We ran r2SCAN+rVV10 on Mg and Si co-doped wurtzite AlN (16.7% and 16.7% of cation sites, respectively) (fully relaxed Al32Mg8Si8N48 supercell, one special quasi-random structure) (remark: not checked against measurements) and found that its a-axis lattice parameter is 3.116 Å and its lattice parameter c is 4.983 Å.

When Al0.75Sc0.25N in the flat-layer P6_3/mmc-type hexagonal structure (planarity imposed), 16.7% of cation sites occupied by Y (wz (0001) in-plane lattice, ε_∥ = +2%, 1 SQS, Al28Sc12Y8N48) is calculated with DFT-LDA (remark: not checked against measurements), the a-axis lattice parameter is 3.401 Å and the lattice parameter c is 4.471 Å.

When Hf0.5Zr0.5O2:(Y,Ta) in the polar Pca2₁ phase, on 6.25% and 6.25% of cation sites respectively ((001) film, -2% biaxial strain, one Hf14Zr14Y2Ta2O64 SQS) is calculated with DFT-LDA (remark: not checked against measurements), the a-axis lattice parameter is 5.098 Å, the unit-cell edge b is 4.907 Å and the lattice parameter c is 5.099 Å.

We ran DFT-LDA on Sr3Ti2O7 in the Ruddlesden-Popper structure with lanthanum on strontium sites and aluminum on titanium sites (1 La and 1 Al in 2 formula units) (lowest arrangement found, stress-free, space group Pm, the ideal Ruddlesden-Popper cell's axes a ≤ b) (remark: not checked against measurements; its symmetry isn't settled) and found that its cell length a is 3.818 Å, its cell parameter along the b axis is 3.818 Å, its c is 19.972 Å, its cell volume per formula unit is 145.59 Å³, its mean bridging-anion bond angle between neighbouring octahedra is 179.1 ° and its maximum deviation of the cell angles from 90° is 0.1 °.

We ran r2SCAN+rVV10 on perovskite CaTiO3 with 2 La for Ca and 2 Al for Ti in 8 formula units (one quasi-random cell, stress-free, space group P1, pseudocubic axes a ≤ b ≤ c) (remark: not checked against measurements) and found that its cell length a is 3.804 Å, its cell parameter along the b axis is 3.806 Å, its c is 3.818 Å and its cell volume per formula unit is 55.27 Å³.

When wurtzite AlN with Si on 4.17% of the cation sites and C on 4.17% of the anion sites (stress-free, one quasi-random Al46Si2C2N46 cell) is calculated with r2SCAN meta-GGA (remark: not checked against measurements), the a-axis lattice parameter is 3.107 Å and the lattice parameter c is 4.980 Å.

When perovskite SrTiO3 with 3 Ba for Sr in 4 formula units (lowest arrangement found, (110) film at 0% biaxial strain, space group Pm, pseudocubic axes a ≤ b) is calculated with DFT (PBEsol) (remark: not checked against measurements; for one orientation of the dopants), the cell length a is 3.968 Å, the cell parameter along the b axis is 3.968 Å, the c is 3.966 Å, the cell volume per formula unit is 62.43 Å³, the mean bridging-anion bond angle between neighbouring octahedra is 173.0 ° and the maximum deviation of the cell angles from 90° is 0.1 °.

When cubic zinc-blende AlN with 25% of the cations substituted by Nd (fully relaxed Al36Nd12N48 supercell, one special quasi-random structure) is calculated with DFT-LDA (remark: not checked against measurements), the a-axis lattice parameter is 4.592 Å.

When ZrRhGe (Pnma) (axes b < a < c) is calculated with r2SCAN meta-GGA, the a-axis length is 6.627 Å, the unit-cell edge length b is 3.999 Å and the c is 7.568 Å.

We ran DFT-LDA on polar orthorhombic (Pca2_1) HfO2, Al on 12.5% of cation sites, Ce on 6.25% of cation sites, compensating O vacancies on 3.12% of O sites (fully relaxed Hf26Al4Ce2O62 supercell, one special quasi-random structure) (remark: not checked against measurements) and found that its a-axis lattice parameter is 5.181 Å, its unit-cell edge b is 4.937 Å and its lattice parameter c is 5.004 Å.

When zinc-blende Al0.75Sc0.25N co-doped with 8.33% Hf on the cation sublattice and 8.33% C on the anion sublattice (fully relaxed Al32Sc12Hf4C4N44 supercell, one special quasi-random structure) is calculated with DFT (PBEsol) (remark: not checked against measurements), the a-axis lattice parameter is 4.554 Å.

We ran r2SCAN meta-GGA on Mg and Ti co-doped wurtzite AlN (16.7% and 16.7% of cation sites, respectively) (fully relaxed Al32Mg8Ti8N48 supercell, one special quasi-random structure) (remark: not checked against measurements) and found that its a-axis lattice parameter is 3.189 Å and its lattice parameter c is 5.016 Å.

When Al6Re (Cmcm) is calculated with RPBE, the a-axis length is 7.6765 Å, the unit-cell edge length b is 6.6604 Å and the c is 9.1184 Å.

We ran HSE06 hybrid DFT on Zn and Ta co-doped wurtzite GaN (33.3% and 16.7% of cation sites, respectively) (fully relaxed Ga24Zn16Ta8N48 supercell, one special quasi-random structure) (remark: not checked against measurements) and found that its a-axis lattice parameter is 3.274 Å and its lattice parameter c is 5.223 Å.

When Co-doped polar orthorhombic Hf0.5Zr0.5O2 (Pca2₁) with Co on 9.38% of cation sites and charge-compensating vacancies on 4.69% of O sites (fully relaxed Zr15Hf14Co3O61 supercell, one special quasi-random structure) is calculated with DFT-LDA (remark: not checked against measurements), the a-axis lattice parameter is 5.148 Å, the unit-cell edge b is 4.993 Å and the lattice parameter c is 5.011 Å.

We ran r2SCAN meta-GGA on cubic zinc-blende (F-43m) Ga0.75Sc0.25N with 12.5% O on the anion sublattice and compensating cation vacancies on 4.17% of cation sites (fully relaxed Ga34Sc12N42O6 supercell, one special quasi-random structure) (remark: not checked against measurements) and found that its a-axis lattice parameter is 4.590 Å.

We ran r2SCAN meta-GGA on Y-doped polar orthorhombic (Pca2_1) Hf0.5Zr0.5O2 with Y on 6.25% of cation sites, compensating vacancies on 1.56% and uncompensated vacancies on 1.56% of the O sites (fully relaxed Hf15Zr15Y2O62 supercell, one special quasi-random structure) (remark: not checked against measurements) and found that its a-axis lattice parameter is 5.279 Å, its unit-cell edge b is 5.068 Å and its lattice parameter c is 5.098 Å.

We ran r2SCAN meta-GGA on rock-salt GaN co-doped with 4.17 at.% Ca and 2.08 at.% Nb (cation basis) (fully relaxed Ga45Ca2NbN48 supercell, one special quasi-random structure) (remark: not checked against measurements) and found that its a-axis lattice parameter is 4.257 Å.

We ran r2SCAN meta-GGA on HfO2:(Al,V) in the polar Pca2₁ phase, on 3.12% and 3.12% of cation sites respectively (fully relaxed Hf30AlVO64 supercell, one special quasi-random structure) (remark: not checked against measurements) and found that its a-axis lattice parameter is 5.269 Å, its unit-cell edge b is 5.010 Å and its lattice parameter c is 5.047 Å.

We ran DFT (PBEsol) on layered hexagonal (held flat) Ga0.75Sc0.25N with In on 4.17% of the cation sites (stress-free, one quasi-random Ga34Sc12In2N48 cell) (remark: not checked against measurements) and found that its a-axis lattice parameter is 3.433 Å and its lattice parameter c is 4.591 Å.

We ran DFT-LDA on Li and Ti co-doped wurtzite AlN (8.33% and 16.7% of cation sites, respectively) (fully relaxed Al36Ti8Li4N48 supercell, one special quasi-random structure) (remark: not checked against measurements) and found that its a-axis lattice parameter is 3.141 Å and its lattice parameter c is 4.909 Å.

We ran DFT-LDA on layered hexagonal (held flat) GaN with Sc on 66.7% of the cation sites (stress-free, one quasi-random Sc32Ga16N48 cell) and found that its a-axis lattice parameter is 3.549 Å and its lattice parameter c is 4.432 Å.

When polar orthorhombic (Pca21) Hf0.5Zr0.5O2 (stress-free, one quasi-random Hf16Zr16O64 cell) is calculated with r2SCAN+rVV10, the a-axis lattice parameter is 5.250 Å, the unit-cell edge b is 5.040 Å and the lattice parameter c is 5.063 Å.

When wurtzite AlN with B on 6.25% of the cation sites (stress-free, one quasi-random Al45B3N48 cell) is calculated with r2SCAN+rVV10 (remark: not checked against measurements), the a-axis lattice parameter is 3.071 Å and the lattice parameter c is 4.924 Å.